## YBiSe$_{3}$ in R3m, #160
r2SCAN+rVV10 shifted to the HSE06 gap results
n$_{⊥c}$ (λ = 589 nm): 4.08
refractive index at 589 nm for light polarized along c: 3.59

## CaSnIrO$_{6}$ in P$\bar{3}$1c, #163
r2SCAN meta-GGA results
pressure coefficient of the band gap dE_g/dP: -9.2 meV/GPa
calculated hydrostatic deformation potential of the gap (dE_g/dlnV): 0.85 eV
calculated dE_g^dir/d ln V: 0.98 eV
logarithmic volume derivative of the magnetic moment: 0.14
bulk modulus: 92.3 GPa

## La$_{3}$YNi$_{4}$ in Pmm2, #25
r2SCAN meta-GGA results
plasma frequency ω$_{p}$: 3.62 eV
square root of the mean-square Fermi velocity: 3.87 ×10⁵ m/s
product of electrical resistivity ρ and carrier mean free path λ: 15.5 ×10⁻¹⁶ Ω m²
minimum plasma frequency: 2.41 eV
ω$_{p}$,max: 4.20 eV
ρ × λ (best axis): 11.7 ×10⁻¹⁶ Ω m²

## Fe2InO4 in Cm
r2SCAN+U results
total magnetic moment per atom: 0.00 μ_B/atom

## LaPd$_{3}$Zn$_{2}$ in P6/mmm, #191
r2SCAN meta-GGA results
shortest Pd–Zn bond length: 2.57 angstrom
shortest La–Zn bond length: 3.22 angstrom

## TiNbPd$_{2}$ in P4/mmm, #123
r2SCAN meta-GGA results
n(Ti 3d) per atom summed over filled states: 2.8
mean energy of the filled titanium 3d states measured from the Fermi level: -1.59 eV
n(Nb 4d) per atom summed over filled states: 4.3
mean energy of the filled niobium 4d states measured from the Fermi level: -2.14 eV
n(Pd 4d) per atom summed over filled states: 9.2
mean energy of the filled palladium 4d states measured from the Fermi level: -3.79 eV

## NaEu$_{3}$Ti$_{4}$O$_{12}$ in Pm, #6
r2SCAN meta-GGA results
Fermi-level density of states: 0.71 per eV per atom

## GaVO4 in Cmcm
r2SCAN shifted to the HSE06 gap results
index of refraction for a-polarized light (589 nm): 2.08
refractive index along the b axis at 589 nm: 2.14
refractive index at 589 nm for light polarized along c: 2.16

## CuPaSn$_{2}$S$_{5}$ in Cmc2$_{1}$, #36
HSE06 hybrid DFT results
calculated band-gap energy: 1.19 eV

## Ra$_{2}$GdTaO$_{6}$ in Fm$\bar{3}$m, #225
r2SCAN meta-GGA results
distance to the convex hull: 0.0 meV per atom
E$_{coh}$: 6.56 eV/atom
mass density: 9.27 g/cm3
SOC-corrected formation energy: -3.363 eV/atom

## MgIr$_{2}$In$_{2}$ in Immm, #71
r2SCAN meta-GGA results
N(E$_{F}$) including spin-orbit coupling: 0.35 per eV per atom

## SrIrPdGaSn in P4/nmm, #129
r2SCAN meta-GGA results
Fermi-level DOS projected onto Sn 5p orbitals (per eV per Sn atom): 0.44